K2MnCrO4 [I-4] was studied in r2SCAN+U, where its computed electronic band gap equals 2.19 eV. RuKN [P4/nmm] was studied in r2SCAN+rVV10, where its computed electronic band gap equals 0.00 eV. PbAg2S2 [P-3m1] was studied in hybrid DFT (HSE06), where its computed electronic band gap equals 1.07 eV. Within HSEsol, Zr3Sr3Se2S4 [P-62m] is found to have a computed electronic band gap of 0.00 eV. Within hybrid DFT (HSE06), cesium thorate [C2/m] is found to have a computed electronic band gap of 4.40 eV. Within DFT (r2SCAN), Mg2ScRuO6 [P1] is found to have a computed electronic band gap of 1.38 eV. HfZrCo2 [Fm-3m] was studied in DFT-PBEsol, where its computed electronic band gap equals 0.00 eV. Al4AsP3 [P-43m] was studied in HSEsol, where its computed electronic band gap equals 1.85 eV. Within hybrid DFT (HSE06), BeLi4N2 [Immm] is found to have a computed electronic band gap of 1.76 eV. Within hybrid DFT (HSE06), CaO6Br [P21/m] is found to have a computed electronic band gap of 3.28 eV. Within hybrid DFT (HSE06), ErLiS2 [P63mc] (remark: 4f levels left out) is found to have a computed electronic band gap of 3.00 eV. Zn2Cd2KSb3 [P63/mmc] was studied in hybrid DFT (HSE06), where its computed electronic band gap equals 0.38 eV. LuZnF5 [I-4m2] was studied in hybrid DFT (HSE06), where its computed electronic band gap equals 7.78 eV. Within hybrid DFT (HSE06), Sn2HfO6 [Pnnm] is found to have a computed electronic band gap of 3.70 eV. Within DFT (r2SCAN), ilmenite-type CaPbO3 [R-3] is found to have a computed electronic band gap of 1.98 eV. Within hybrid DFT (HSE06), PbGePo2 [R3m] is found to have a computed electronic band gap of 0.52 eV. MnAgF5 [P-1] was studied in r2SCAN+U+rVV10, where its computed electronic band gap equals 0.00 eV. silica [Ima2] was studied in DFT (r2SCAN), where its computed electronic band gap equals 6.45 eV. As measured, SiO2 (phase not stated) has a band gap of 9.0 eV (indirect). AgAc3GeS7 [P63] was studied in hybrid DFT (HSE06), where its computed electronic band gap equals 3.13 eV. Within DFT-PBE, rubidium orthoborate [P21/m] (spin-paired calculation) is found to have a computed electronic band gap of 1.94 eV. CsAuO [I4/mmm] was studied in DD-r2SCANH with spin-orbit coupling, where its computed electronic band gap equals 3.45 eV. Within DFT-PBE, Mg2CoNi3 [P63/mmc] is found to have a computed electronic band gap of 0.00 eV. Dy2SbO2 [I4/mmm] was studied in DFT (r2SCAN) (remark: 4f levels left out), where its computed electronic band gap equals 0.00 eV. CoRbO2 [Cmce] was studied in r2SCAN+rVV10, where its computed electronic band gap equals 0.48 eV. CrLa2O2I4 [C2/m] was studied in r2SCAN+U, where its computed electronic band gap equals 1.30 eV. Within DFT (r2SCAN), Zn2Si2BN5 [P21] is found to have a computed electronic band gap of 3.90 eV. potassium germyl [P21/m] was studied in hybrid DFT (HSE06), where its computed electronic band gap equals 3.11 eV. NbTa3B4S2 [P3m1] was studied in r2SCAN+rVV10, where its computed electronic band gap equals 0.00 eV. Within hybrid DFT (HSE06), LaCs2IO6 [P63mc] is found to have a computed electronic band gap of 4.25 eV. Within DFT (r2SCAN), Pt3Co4Nb [P-4m2] is found to have a computed electronic band gap of 0.00 eV. Within r2SCAN+rVV10, In4CsI5 [R-3m] is found to have a computed electronic band gap of 1.49 eV. Within DFT-PBE, NaTl2TaS4 [Ama2] is found to have a computed electronic band gap of 2.55 eV.